Simulation summary

SrNbVO$_{6}$ (P2$_{1}$/c) was studied in DFT (r2SCAN), where its ρ equals 4.22 g/cm3, its signed distance to the hull of all other phases (positive above) equals 5 meV/atom and its cohesive energy per atom equals 6.31 eV per atom.
Within r2SCAN+rVV10, MnS (P6$_{3}$/mmc) is found to have a ΔH$_{f}$ of -1.11 eV per atom. Experiment gives MnS (α, Fm-3m) a formation enthalpy of -49.5 kcal/mol, or -1.07 eV/atom (298 K).